First-principles data

We ran r²SCAN+rVV10 on TlZrTeSe [P3m1] and found that its mass per unit volume is 7.01 g/cm³, its cohesive energy is 4.32 eV per atom and its total DOS at the Fermi energy is 0.591 per eV per atom.
We ran PBE on cubic Sr2PdPt [Fm-3m] and found that its mass per unit volume is 7.78 g/cm³, its cohesive energy is 3.76 eV per atom and its total DOS at the Fermi energy is 0.15 per eV per atom.
We ran r2SCAN on rhombohedral Sc2Ni3Sn2 [R3m] and found that its mass per unit volume is 7.14 g/cm³, its formation energy ΔEcp relative to the most competing phases is -24 meV atom⁻¹, its cohesive energy is 4.68 eV per atom and its total DOS at the Fermi energy is 0.60 per eV per atom.
We ran PBE on tetragonal BaGdSb [I4/mmm] and found that its mass per unit volume is 6.28 g/cm³, its formation energy ΔEcp relative to the most competing phases is 14 meV atom⁻¹, its cohesive energy is 3.63 eV per atom and its total DOS at the Fermi energy is 1.31 per eV per atom.
When monoclinic Li8HgCd3Cl16 [C2/m] is calculated with r²SCAN+rVV10, the mass per unit volume is 3.10 g/cm³ and the cohesive energy is 3.11 eV per atom.
When Gd7Y3Pd6 [P-62m] is calculated with r2SCAN, the mass per unit volume is 8.43 g/cm³, the formation energy ΔEcp relative to the most competing phases is 59 meV atom⁻¹, the cohesive energy is 4.69 eV per atom and the total DOS at the Fermi energy is 0.77 per eV per atom.
We ran PBE on hexagonal LiScBi [P63/mmc] and found that its mass per unit volume is 6.74 g/cm³, its formation energy ΔEcp relative to the most competing phases is 31 meV atom⁻¹, its cohesive energy is 3.31 eV per atom and its total DOS at the Fermi energy is 0.50 per eV per atom.
We ran PBE on rhombohedral LaYNi3 [R-3m] and found that its mass per unit volume is 6.39 g/cm³, its formation energy ΔEcp relative to the most competing phases is 73 meV atom⁻¹, its cohesive energy is 4.86 eV per atom and its total DOS at the Fermi energy is 1.28 per eV per atom.
We ran r2SCAN on AcIrGaSn2 [P4/nmm] (no spin) and found that its mass per unit volume is 9.68 g/cm³, its cohesive energy is 4.52 eV per atom and its total DOS at the Fermi energy is 0.507 per eV per atom.
We ran r2SCAN on clinopyroxene-type LiVO3 and found that its mass per unit volume is 3.03 g/cm³, its formation energy ΔEcp relative to the most competing phases is -4 meV atom⁻¹ and its cohesive energy is 5.48 eV per atom. Experiment gives it a density of 3.0005 g/cm³ (monoclinic).
When tetragonal Ti2W [I4/mmm] is calculated with PBE, the mass per unit volume is 9.28 g/cm³, the cohesive energy is 6.28 eV per atom and the total DOS at the Fermi energy is 1.78 per eV per atom.
When tetragonal MgTa2O6 [P42/mnm] is calculated with r2SCAN, the mass per unit volume is 7.81 g/cm³, the formation energy ΔEcp relative to the most competing phases is 6 meV atom⁻¹ and the cohesive energy is 6.99 eV per atom.